Calculated properties

| Compound | System | Functional | Remark | Result |
|---|---|---|---|---|
| InP | In-site Sb ($\mathrm{Sb_{In}}$), defects of charge +2 at 1×10²⁰ cm⁻³, 300 K, single-mode relaxation time approximation, no scattering by free electrons or holes | HSE06 (partly with r2SCAN force constants) + T-matrix and Boltzmann transport | the same calculation in r2SCAN missed its lab check on dopants that give free carriers; the defect's scattering is probably a little low | vibrational frequency below which modes carry 50% of the phonon heat flux 1.4 THz; MFP below which phonons contribute 50% of the lattice thermal conductivity 710 nm |
| GaN | pair made of Ga-site Cd and a vacancy on the N sublattice ($\mathrm{Cd_{Ga}}$–$\mathrm{V_{N}}$), total magnetization (μB): 1 for q = +1, 0 for q = 0 | HSE06 + one-dimensional multiphonon theory | one charge is never the lowest (negative U); other routes probably dominate; such values missed their lab check badly, and real capture can be far faster | direct nonradiative multiphonon electron capture cross section at T = 300 K, initial charge state +1 3.4e-22 cm²; direct nonradiative multiphonon electron capture cross section at T = 150 K, initial charge state +1 2.6e-24 cm²; direct nonradiative multiphonon electron capture cross section at T = 450 K, initial charge state +1 1.6e-20 cm²; electron capture coefficient C$_n$ at 300 K by direct multiphonon capture, initial charge state +1 8.8e-15 cm³/s; apparent activation energy for thermally activated electron capture, from σ$_n$(T) near 300 K, capture at charge +1 0.23 eV |